Computed values

metal–ferroelectric–metal stack (P4mm KNbO3 (001) film, IrAl (001) electrodes with Ir termination, short-circuited), 17-cation-layer film, NbO2 termination, CsCl-structured IrAl strained to the film lattice, abrupt monodomain model, polarization pointing from the first layer to the last; r2SCAN+rVV10 (remark: not checked against measurements; the electrode is strained by up to 6.1%); mean Bader charge per cation in cation plane 13 2.85 e; mean Bader charge per cation in cation plane 14 0.83 e; mean Bader charge per cation in cation plane 15 2.83 e; mean Bader charge per cation in cation plane 16 0.83 e; mean Bader charge per cation in cation plane 17 2.47 e
short-circuited TiN(001)/BaTiO3(001)/TiN(001) heterostructure with BaTiO3 in the tetragonal P4mm phase, 17 cation planes thick, ending in TiO2, rock-salt TiN strained to fit the film, abrupt single-domain model, planes counted from the interface that the polarization points away from; r2SCAN+rVV10 (remark: not checked against measurements; the electrode is strained by up to 6.1%); mean Bader charge per cation in cation plane 13 2.28 e; mean Bader charge per cation in cation plane 14 1.56 e; mean Bader charge per cation in cation plane 15 2.28 e; mean Bader charge per cation in cation plane 16 1.56 e; mean Bader charge per cation in cation plane 17 2.07 e
a shorted capacitor of tetragonal (P4mm) PbTiO3 (001) between Pt(001) electrodes, 17 cation planes thick, ending in PbO, fcc Pt strained to fit the film, single domain, with Ba in place of all the outermost cations at its top interface, polarized away from the top interface, planes counted from the interface that the polarization points away from; r2SCAN+rVV10 (remark: not checked against measurements; an interface reacted); mean Bader charge per cation in cation plane 13 1.43 e; mean Bader charge per cation in cation plane 14 2.29 e; mean Bader charge per cation in cation plane 15 1.43 e; mean Bader charge per cation in cation plane 16 2.29 e; mean Bader charge per cation in cation plane 17 1.18 e
a shorted capacitor of tetragonal (P4mm) BaTiO3 (001) between Rh(001) electrodes, 17 cation planes thick, ending in BaO, fcc Rh strained to fit the film, abrupt single-domain model, planes counted from the interface that the polarization points away from; r2SCAN+rVV10 (remark: not checked against measurements); mean Bader charge per cation in cation plane 13 1.56 e; mean Bader charge per cation in cation plane 14 2.28 e; mean Bader charge per cation in cation plane 15 1.57 e; mean Bader charge per cation in cation plane 16 2.27 e; mean Bader charge per cation in cation plane 17 1.52 e
short-circuited Al(001)/BaTiO3(001)/Al(001) capacitor with a tetragonal P4mm film, 17 cation planes thick, ending in TiO2, fcc Al strained to fit the film, abrupt single-domain model, planes counted from the interface that the polarization points away from; r2SCAN+rVV10 (remark: not checked against measurements); mean Bader charge per cation in cation plane 13 2.27 e; mean Bader charge per cation in cation plane 14 1.56 e; mean Bader charge per cation in cation plane 15 2.25 e; mean Bader charge per cation in cation plane 16 1.56 e; mean Bader charge per cation in cation plane 17 1.91 e
short-circuited Ag(001)/BaTiO3(001)/Ag(001) capacitor with a tetragonal P4mm film, 16 cation planes thick, ending in TiO2 below and BaO above, fcc Ag strained to fit the film, abrupt single-domain model, polarized toward the top interface, reached by spontaneous reversal from the opposite polarity, planes counted from the interface that the polarization points away from; r2SCAN+rVV10 (remark: not checked against measurements); mean Bader charge per cation in cation plane 13 2.29 e; mean Bader charge per cation in cation plane 14 1.56 e; mean Bader charge per cation in cation plane 15 2.27 e; mean Bader charge per cation in cation plane 16 1.54 e
short-circuited TiC(001)/BaTiO3(001)/TiC(001) heterostructure with BaTiO3 in the tetragonal P4mm phase, 17 cation planes thick, ending in BaO, rock-salt TiC strained to fit the film, abrupt single-domain model, planes counted from the interface that the polarization points away from; r2SCAN+rVV10 (remark: not checked against measurements; the electrode is strained by up to 8.2%); mean Bader charge per cation in cation plane 13 1.56 e; mean Bader charge per cation in cation plane 14 2.28 e; mean Bader charge per cation in cation plane 15 1.56 e; mean Bader charge per cation in cation plane 16 2.27 e; mean Bader charge per cation in cation plane 17 1.53 e
short-circuited Pt(001)/BaTiO3(001)/Pt(001) capacitor with a tetragonal P4mm film, 13 cation planes thick, ending in TiO2, fcc Pt strained to fit the film, abrupt single-domain model, planes counted from the interface that the polarization points away from; r2SCAN+rVV10 (remark: not checked against measurements); mean Bader charge per cation in cation plane 13 2.13 e
short-circuited Pt(001)/KNbO3(001)/Pt(001) capacitor with a tetragonal P4mm film, 17 cation planes thick, ending in NbO2, fcc Pt strained to fit the film, abrupt single-domain model, planes counted from the interface that the polarization points away from; r2SCAN+rVV10 (remark: not checked against measurements); mean Bader charge per cation in cation plane 13 2.85 e; mean Bader charge per cation in cation plane 14 0.83 e; mean Bader charge per cation in cation plane 15 2.84 e; mean Bader charge per cation in cation plane 16 0.83 e; mean Bader charge per cation in cation plane 17 2.55 e
short-circuited Pd(001)/PbTiO3(001)/Pd(001) capacitor with a tetragonal P4mm film, 16 cation planes thick, ending in TiO2 below and PbO above, fcc Pd strained to fit the film, abrupt single-domain model, polarized toward the top interface, planes counted from the interface that the polarization points away from; r2SCAN+rVV10 (remark: not checked against measurements); mean Bader charge per cation in cation plane 13 2.29 e; mean Bader charge per cation in cation plane 14 1.43 e; mean Bader charge per cation in cation plane 15 2.29 e; mean Bader charge per cation in cation plane 16 1.12 e